First-principles data

## reaction IrCp(CO)2* + O* → Ir(cyclo[CCHCHCHCH])(CO)2* + OH* on Ir(111)
r²SCAN+rVV10//rev-vdW-DF2 results
remark: the same calculation in rev-vdW-DF2 missed its lab check
ΔE‡ from the separately adsorbed reactants: 1.42 eV